HSE gives RuPbO3 [Pnma] (under 4 GPa) (remark: doubtful: the cell isn't fully relaxed) an electronic density of states near the Fermi level (within about 0.4 eV) of 0.182 states/eV per atom, a spin polarization P close to the Fermi level of -98.82 % and a largest on-site spin moment of 1.229 μB.